First-principles data

formula; space group; functional; E_g,dir − E_g (HSE06+SOC) [eV]; E_g(HSE06) − E_g(HSE06+SOC) [eV]
rhombohedral Bi2Te3; R-3m; HSE06 with spin-orbit coupling; 0.11; 0.77